DFT results

Ga3PAs2 [P3m1] | PBE | electron effective mass 0.04 electron masses
cubic BaTiO3, +4.5% uniaxial deformation along [001] | WC | electron effective mass 0.60 electron masses; vs expt.: BaTiO3 (P4mm): electron mass = 6.5 m_e (n-type)